HSE06 hybrid DFT run on rhombohedral barium metatitanate finished: computed lowest direct bandgap = 4.33 eV [experiment: BaTiO3 (P4mm): smallest direct gap 3.05 eV (298 K, optical absorption)]
HSE06 hybrid DFT run on TlCuSb₂Se₄ (space group R3m) finished: computed lowest direct bandgap = 0.61 eV